Within DFT (PBEsol), Ir3Co (C2/m) (spiral order, spins rotating in 120° steps) (remark: doubtful) is found to have a total energy relative to the calculation initialised with parallel magnetic moments of 31.50 meV per Co atom.